Within DFT-PBE, the neutral point defect Vac(Ni) (14-fold site) in Ni3Zn2Al [P4/mmm] (calculated in a cell of 24 atoms) is found to have a density of electronic states g(E) within roughly 0.4 eV on either side of the Fermi level of 0.464 states/eV per atom.
Within revPBE, the point defect K(Ba) in ordered Ba0.5Sr0.5 [Pm-3m] (1 out of 16) is found to have a density of electronic states g(E) within roughly 0.4 eV on either side of the Fermi level of 1.112 states/eV per atom.
Within DFT-PBEsol, C54 TiSi2 is found to have a density of electronic states g(E) within roughly 0.4 eV on either side of the Fermi level of 0.351 states/eV per atom.
Within DFT-PBEsol, Ti2ZrNbGe2Si6 [C222] is found to have a density of electronic states g(E) within roughly 0.4 eV on either side of the Fermi level of 0.293 states/eV per atom and an energy of mixing ΔE_mix (reference states: TiNbGeSi3 and TiZrGeSi3, both in space group C222) of -3.283 meV per atom.
The neutral point defect Vac(Li) in Be2Li [Fd-3m] (calculated in a cell of 48 atoms) was studied in PBE+D4, where its density of electronic states g(E) within roughly 0.4 eV on either side of the Fermi level equals 0.273 states/eV per atom.
Within DFT-PBE, BaIr2P2 [I4/mmm] is found to have a density of electronic states g(E) within roughly 0.4 eV on either side of the Fermi level of 0.459 states/eV per atom.
LaAgAl3 [I4mm] was studied in r²SCAN+D3(BJ), where its density of electronic states g(E) within roughly 0.4 eV on either side of the Fermi level equals 0.277 states/eV per atom.
Within DFT-PBE, hexagonal close-packed Ru is found to have a density of electronic states g(E) within roughly 0.4 eV on either side of the Fermi level of 0.838 states/eV per atom.